adsorbed Ta(NH) species on the N-terminated (10-11) facet of ε-phase TaN
functional: rev-vdW-DF2
d_min(Ta–N), adsorbate Ta to surface N: 2.01 angstrom
nearest-neighbour distance from adsorbate Ta to surface Ta: 2.69 angstrom
d_min(N–Ta), adsorbate N to surface Ta: 2.15 angstrom
d(Ta–N) in the adsorbate: 2.03 angstrom
d(N–H) in the adsorbate: 1.03 angstrom